Calculated properties

r²SCAN run on La on Hf's site in a stack of monoclinic HfO2(010) between TiN(001) electrodes with 3.7 more O per nm², 10.8 Å from the electrode's outer plane at interface 2, in the monoclinic HfO2, at a site bonded to 7 O, 9.4×10¹³ per cm² (remark: one site in one model; not checked against measurements) finished: formation energy at the electrode's Fermi level (against double hcp La and hcp Hf) = 1.72 eV
r²SCAN run on F on O's site in a stack of monoclinic ZrO2(010) between TiN(001) electrodes, 2.0 Å from the electrode's outer plane at interface 1, at a site bonded to 1 Ti + 2 Zr, 9.2×10¹³ per cm² (remark: one site in one model; not checked against measurements) finished: formation energy at the electrode's Fermi level (against F2 molecules and O2 molecules) = 0.56 eV
r²SCAN run on O vacancy in a sandwich of amorphous HfO2 between TaN(001) electrodes, mixed Hf/Ta site (2 Hf, 1 Ta), 1.9 Å from the electrode's outermost plane at interface 2, 8.0×10¹³ cm⁻² (remark: one site in one model; the defect moves or rebonds away from this site; includes a wider rearrangement of the stack; not checked against measurements) finished: formation energy at the electrode's Fermi level (against O2 molecules) = 5.56 eV, scavenging energy to move this site's O into the electrode (negative if favourable) (between the electrode's inner atoms) = 4.53 eV, scavenging energy to move this site's O into the electrode (negative if favourable) (in a vacancy of N that the electrode already has) = 3.64 eV, energy to move this site's O to the nearer interface (negative if favourable) = 1.35 eV
LAK run on one Ti atom replacing Hf in the TiN(111)/o-Hf0.5Zr0.5O2/TiN(111) structure with 5.6 added O per nm², depth 7.7 Å in the orthorhombic Hf0.5Zr0.5O2 film, measured from the electrode's outer plane at interface 1, site with 7 O nearest neighbors, 6.3×10¹³ cm⁻² (remark: one site in one model; not checked against measurements) finished: formation energy at the electrode's Fermi level (against hcp Ti and hcp Hf) = 0.69 eV